Within r2SCAN, an O atom (bonded to 1 In, 1 Ga and 1 Zn; 2.57 Å from the defect) at interstitial H (charge -1; as a hydroxyl; nearest metals Ga at 2.4 Å, In at 2.6 Å, In at 2.6 Å, Zn at 3.0 Å and Ga at 3.2 Å) in melt-quenched amorphous InGaZnO₄ (quench rate 270 K/ps) (remark: not checked against measurements; a learned potential made the glass; it may ionize in a larger cell; metals trap two of the electrons, and in HSE06 such forms are almost never as stable as charge +1; includes a lasting rearrangement of the glass; without the cell's charged background, about 0.2 eV higher per unit of positive charge; with the core hole its sign may differ) is found to have an initial-state oxygen 1s core-electron binding energy minus its mean value in the film without defects of -0.46 eV and a ΔEB(O 1s, initial state) with respect to the same site in the defect-free cell of -0.12 eV.